Calculated properties

With r2SCAN+rVV10, we obtain for the reaction Si-C + H2O → Si-OH + H-C of one molecule with one Si-C bond in hydrogenated amorphous silicon carbonitride (SiCN:H) with 39% H (modelled as Si36N22C28H54) (at one 1.9 Å bond picked as typical, with the attacked Si bonded to 1 N and 3 C, and the leaving C to 1 H and 3 Si at angles of 104°, 110° and 121° to the bond, in the product) (remark: the glass is a bond-switching model) a Bader charge of the attacked Si of 2.87 e, a Bader charge of the leaving C of -1.37 e, a Bader charge of the molecule's O of -1.44 e and a Bader charge of the transferred H of -0.11 e. Calculations on the reaction Si-O + H2O → Si-OH + H-O of one molecule with one Si-O bond in amorphous SiO2 of low density (at one 1.63 Å bond picked for a low transition state and for a low product, with the attacked Si bonded to 4 O, and the leaving O to 2 Si at an angle of 160° to the bond, before the molecule comes) with r2SCAN+rVV10 (remark: the glass is a bond-switching model) yield a Bader charge of the attacked Si of 3.26 e and a Bader charge of the leaving O of -1.64 e. With r2SCAN+rVV10, we obtain for the reaction Si-O + H2 → Si-H + H-O of one molecule with one Si-O bond in porous organosilicate glass (SiCOH) with a CH3:Si ratio of 2:3 (Si27C18O45H54 model) (at one 1.63 Å bond picked as typical, with the attacked Si bonded to 3 O and 1 C, and the leaving O to 2 Si at an angle of 133° to the bond, before the molecule comes) (remark: the glass is a bond-switching model) a Bader charge of the attacked Si of 3.15 e and a Bader charge of the leaving O of -1.64 e. Calculations on the reaction Si-H + HCl → Si-Cl + H2 of one molecule with one Si-H bond in a-SiC:H with 42 at.% H (modeled as Si40C44H60) (at one 1.48 Å bond picked as typical, with the attacked Si bonded to H at 1.48, C at 1.85, C at 1.87 and C at 1.89 Å, and the leaving H to 1 Si, with the molecule beside it, before it reacts) with r2SCAN+rVV10 (remark: the glass is a bond-switching model) yield a Bader charge of the attacked Si of 2.75 e, a Bader charge of the leaving H of -0.66 e, a Bader charge of the molecule's Cl of -0.40 e and a Bader charge of the transferred H of 0.34 e. Calculations on the reaction Si-O + H2O → Si-OH + H-O of one molecule with one Si-O bond in amorphous phosphosilicate with a 1:8 phosphorus-to-silicon atom ratio (represented by Si32P4O74) (at one 1.63 Å bond picked for a low transition state, with the attacked Si bonded to 4 O, and the leaving O to 2 Si at an angle of 126° to the bond, with the molecule beside it, before it reacts) with r2SCAN+rVV10 (remark: the glass is a bond-switching model) yield a Bader charge of the attacked Si of 3.26 e, a Bader charge of the leaving O of -1.63 e, a Bader charge of the molecule's O of -1.22 e and a Bader charge of the transferred H of 0.62 e. With r2SCAN+rVV10, we obtain for the reaction Si-O + H2 → Si-H + H-O of one molecule with one Si-O bond in amorphous SiOC (9 at.% C, no H, modeled as Si42C10O64) (at one 1.68 Å bond picked for a low product, with the attacked Si bonded to 3 O and 1 C, and the leaving O to 2 Si at an angle of 125° to the bond, at the transition state) (remark: the glass is a bond-switching model) a Bader charge of the attacked Si of 3.06 e, a Bader charge of the leaving O of -1.52 e, a Bader charge of the molecule's attacking H of -0.48 e and a Bader charge of the transferred H of 0.43 e. With r2SCAN+rVV10, we obtain for the reaction Si-N + H2O → Si-OH + H-N of one molecule with one Si-N bond in Si4O5N2 in the amorphous state (at one 1.76 Å bond picked as typical, with the attacked Si bonded to 3 O and 1 N, and the leaving N to 3 Si at angles of 111° and 119° to the bond, with the molecule beside it, before it reacts) (remark: a learned potential made the glass) a Bader charge of the attacked Si of 3.22 e, a Bader charge of the leaving N of -2.31 e, a Bader charge of the molecule's O of -1.23 e and a Bader charge of the transferred H of 0.62 e. Calculations on the reaction Si-O + H2 → Si-H + H-O of one molecule with one Si-O bond in CH2-bridged OSG (SiCOH) with CH2 at 25% of the bridging sites (modeled as Si32C16O48H32) (at one 1.63 Å bond picked for a low transition state, with the attacked Si bonded to 3 O and 1 C, and the leaving O to 2 Si at an angle of 138° to the bond, with the molecule beside it, before it reacts) with r2SCAN+rVV10 (remark: the glass is a bond-switching model) yield a Bader charge of the attacked Si of 3.14 e, a Bader charge of the leaving O of -1.64 e, a Bader charge of the molecule's attacking H of 0.01 e and a Bader charge of the transferred H of -0.01 e. With r2SCAN+rVV10, we obtain for the reaction Si-O + HBr → Si-Br + H-O of one molecule with one Si-O bond in Si2N2O in the amorphous state (at one 1.62 Å bond picked for a low transition state, with the attacked Si bonded to 2 O and 2 N, and the leaving O to 2 Si at an angle of 120° to the bond, before the molecule comes) (remark: a learned potential made the glass) a Bader charge of the attacked Si of 3.16 e and a Bader charge of the leaving O of -1.63 e. With r2SCAN+rVV10, we obtain for the reaction Si-N + H2O → Si-OH + H-N of one molecule with one Si-N bond in amorphous SiOCN (hydrogen content 11 at.%, cell composition Si40O40N18C10H14) (at one 1.72 Å bond picked as typical, with the attacked Si bonded to 2 O and 2 N, and the leaving N to 3 Si at angles of 122° and 127° to the bond, before the molecule comes) (remark: the glass is a bond-switching model) a Bader charge of the attacked Si of 3.18 e and a Bader charge of the leaving N of -2.30 e. With r2SCAN+rVV10, we obtain for the reaction Si-N + H2S → Si-SH + H-N of one molecule with one Si-N bond in Si44N62H26 model of a-SiN:H with 20% hydrogen content (at one 1.79 Å bond picked for a low transition state, with the attacked Si bonded to 1 H and 3 N, and the leaving N to 1 H and 2 Si at angles of 119° and 126° to the bond, with the molecule beside it, before it reacts) (remark: the glass is a bond-switching model) a Bader charge of the attacked Si of 2.99 e, a Bader charge of the leaving N of -1.94 e, a Bader charge of the molecule's S of -0.10 e and a Bader charge of the transferred H of 0.02 e. With r2SCAN+rVV10, we obtain for the reaction Si-O + H2O → Si-OH + H-O of one molecule with one Si-O bond in non-crystalline SiO2 with 1 mol of OH per 6 mol of Si (simulation cell Si36O75H6) (at one 1.61 Å bond picked as typical, with the attacked Si bonded to 4 O, and the leaving O to 2 Si at an angle of 171° to the bond, before the molecule comes) (remark: the glass is a bond-switching model) a Bader charge of the attacked Si of 3.28 e and a Bader charge of the leaving O of -1.64 e. Calculations on the reaction Si-C + HF → Si-F + H-C of one molecule with one Si-C bond in hydrogenated amorphous silicon carbon nitride (SiCN:H) with 21 at.% H (model composition Si46N32C26H28) (at one 1.91 Å bond picked as typical, with the attacked Si bonded to 2 N and 2 C, and the leaving C to 1 H and 3 Si at angles of 97°, 112° and 127° to the bond, before the molecule comes) with r2SCAN+rVV10 (remark: the glass is a bond-switching model) yield a Bader charge of the attacked Si of 2.90 e and a Bader charge of the leaving C of -2.11 e. Calculations on the reaction Si-Si + H2O → Si-OH + H-Si of one molecule with one Si-Si bond in a-Si:H with C_H = 10 at.% (simulation cell: H12Si108) (at one 2.35 Å bond picked as typical, with the attacked Si bonded to 4 Si, and the leaving Si to 4 Si at angles of 98°, 100° and 102° to the bond, in the product) with r2SCAN+rVV10 (remark: a learned potential made the glass) yield a Bader charge of the attacked Si of 0.49 e, a Bader charge of the leaving Si of 0.75 e, a Bader charge of the molecule's O of -1.46 e and a Bader charge of the transferred H of -0.63 e. Calculations on the reaction Si-O + H2 → Si-H + H-O of one molecule with one Si-O bond in HfSiO4 in the amorphous state (at one 1.62 Å bond picked for a low transition state, with the attacked Si bonded to 4 O, and the leaving O to 1 Si and 2 Hf at angles of 98° and 155° to the bond, with the molecule beside it, before it reacts) with r2SCAN+rVV10 (remark: a learned potential made the glass) yield a Bader charge of the attacked Si of 3.22 e, a Bader charge of the leaving O of -1.50 e, a Bader charge of the molecule's attacking H of -0.06 e and a Bader charge of the transferred H of 0.05 e. With r2SCAN+rVV10, we obtain for the reaction Si-N + HF → Si-F + H-N of one molecule with one Si-N bond in Si-rich a-SiN:H with 13 at.% H (Si52N56H16 model) (at one 1.78 Å bond picked for a low transition state, with the attacked Si bonded to 3 N and 1 Si, and the leaving N to 3 Si at angles of 103° and 113° to the bond, in the product) (remark: the glass is a bond-switching model; the attacked bond doesn't fully break) a Bader charge of the attacked Si of 2.68 e, a Bader charge of the leaving N of -2.00 e, a Bader charge of the molecule's F of -0.87 e and a Bader charge of the transferred H of 0.46 e.